First-principles data

ordered CsFe<sub>2</sub>Sb<sub>0.5</sub>P<sub>1.5</sub> [Amm2, orthorhombic]
functional: AM05
remark: doubtful: it includes the strain energy of another functional's geometry
formation energy: -0.38 eV per atom

Ga<sub>6</sub>AlN<sub>7</sub> (gallium aluminum nitride) [I-4m2, tetragonal]
functional: r2SCAN
formation energy: -0.78 eV per atom

Hg4Zn5CdS6Te4 [Cm]
functional: r2SCAN
formation energy: -0.49 eV per atom

CaPdGe2 [Cmcm]
functional: PBEsol
formation energy: -0.67 eV per atom

CuSnBiTe<sub>3</sub> (copper tin bismuth telluride) [P2<sub>1</sub>/m, monoclinic]
functional: PET-OMAD-S (machine-learned potential)
formation energy: -0.15 eV per atom

Ba<sub>2</sub>CuSi<sub>2</sub>O<sub>7</sub> [P-42<sub>1</sub>m, tetragonal]
functional: PBEsol
formation energy: -2.61 eV per atom

intermetallic CuInSn [F-43m, cubic]
functional: PBEsol
formation energy: -0.03 eV per atom

Al4InGaSe6 [Cm]
functional: r²SCAN+D3(BJ)
formation energy: -0.77 eV per atom

ordered W<sub>0.5</sub>Mo<sub>0.5</sub>STe [Pm, monoclinic], 2D form, 1 layer
functional: r²SCAN+rVV10
formation energy: -0.53 eV per atom

perovskite GdScO<sub>3</sub>
functional: SCAN+rVV10
remark: doubtful: it includes the strain energy of another functional's geometry
formation energy: -3.91 eV per atom

AgAlTe2 [I-42d]
functional: AM05
remark: doubtful: it includes the strain energy of another functional's geometry
formation energy: -0.28 eV per atom

LaTl<sub>5</sub>S<sub>4</sub> (lanthanum thallium sulfide) [C2/m, monoclinic]
functional: HSE06
formation energy: -0.89 eV per atom

intermetallic MnFeNiGa [F-43m, cubic]
functional: PET-OMat-S (machine-learned potential)
formation energy: -0.17 eV per atom

CeNi<sub>9</sub>Si<sub>2</sub> (cerium nickel silicide) [I4<sub>1</sub>/amd, tetragonal]
functional: r²SCAN+rVV10
remark: doubtful: it includes the strain energy of another functional's geometry
formation energy: -0.45 eV per atom

SrNb2O6 [C2/m]
functional: MACE-MPA-0 (machine-learned potential)
formation energy: -2.95 eV per atom

PdAg5Sn2 [P3m1]
functional: LDA
formation energy: 0.03 eV per atom

ScAuSn [P-62m]
functional: r2SCAN
formation energy: -0.67 eV per atom

MgGa2 [I4/mmm]
functional: PBEsol
formation energy: -0.08 eV per atom
expt.: MgGa2 (phase not stated): formation enthalpy -27.72 kJ/mol (derived from measured fusion and liquid mixing enthalpies, fusion and mixing calorimetry)

Zr<sub>5</sub>Te<sub>2</sub>S<sub>2</sub> [C2/m, monoclinic]
functional: PBEsol
formation energy: -1.18 eV per atom

Ca<sub>2</sub>CdAs<sub>2</sub> (calcium cadmium arsenide) [Cmc2<sub>1</sub>, orthorhombic]
functional: r2SCAN
formation energy: -1.12 eV per atom

Cs<sub>4</sub>HF<sub>2</sub>Br [Pmmm, orthorhombic]
functional: PBEsol
formation energy: -1.78 eV per atom

ordered In<sub>0.25</sub>Ga<sub>0.375</sub>Al<sub>0.375</sub>N [R3m, rhombohedral]
functional: r2SCAN
formation energy: -0.50 eV per atom

FePbO3 [R-3]
functional: HSE06
remark: doubtful: it includes the strain energy of another functional's geometry
formation energy: -1.10 eV per atom

ordered CsK<sub>0.5</sub>Rb<sub>0.5</sub>As<sub>3</sub> [Fmm2, orthorhombic]
functional: HSE06
formation energy: -0.48 eV per atom